crystal & space group & case & theory & remark & result \\
\hline
Cd & P63/mmc & (10-10) surface, 15.4 Å slab, cut between atomic planes 1.71 Å apart, reconstructed in a cell of 2.96 × 11.61 Å, for the Cd atom 0.23 Å below the outermost atom & r²SCAN & may depend on the slab's thickness & Bader charge 0.03 e; d$_{min}$(Cd-Cd) 2.922 angstrom \\
BN & F$\bar{4}$3m, No. 216 & (110) surface plane, 19.1 Å slab, cut between atomic planes 1.28 Å apart, with B and N outermost on both sides, reconstructed in a cell of 2.55 × 7.22 Å, for the B atom 0.59 Å below the outermost atom & r²SCAN & - & Bader charge 2.25 e; nearest B–N separation 1.457 angstrom \\
Si & Fd-3m & (310) surface, 18.1 Å slab, with a stepped cut in a cell of 10.18 × 10.18 Å at 115°, on one of the slab's two faces, for the Si atom 0.14 Å below the outermost atom & r²SCAN & - & Bader charge 0.21 e; d$_{min}$(Si-Si) 2.43 angstrom \\
Ni2Al3 & P-3m1 & (10-10) surface, D513 structure, 17.3 Å slab, cut between atomic planes 1.16 Å apart, with Al outermost on one side and Ni and Al on the other, reconstructed in a cell of 6.30 × 6.30 Å at 101°, on the side cut with Al outermost, for the Ni atom 2.21 Å below the outermost atom & r²SCAN & - & Bader charge -2.53 e; nearest Ni–Al separation 2.421 angstrom \\
CdTe & F$\bar{4}$3m, No. 216 & (100) surface plane, 19.7 Å slab, with a stepped cut in a cell of 6.55 × 6.55 Å, for the Te atom 0.08 Å below the outermost atom & r²SCAN & the clean faces are a reconstruction, which may need heat to form; may depend on the slab's thickness & Bader charge -0.50 e; nearest Te–Cd separation 2.636 angstrom \\
Cu$_{3}$Sn & Pmmn, No. 59 & (100) surface plane, D0a structure, axes b < c < a, 16.4 Å slab, with a stepped cut in a cell of 4.28 × 9.56 Å, for the Cu atom 0.01 Å below the outermost atom & r²SCAN & - & Bader charge -0.10 e; d$_{min}$(Cu-Cu) 2.408 angstrom \\